Computed values

1. HfZrVTe6 (space group Cm): r2SCAN+rVV10 density of states within about 0.2 eV of the Fermi level 0.349 states/eV per atom, spin polarisation near the Fermi level 42.93 %, largest spin moment on one atom 1.934 μB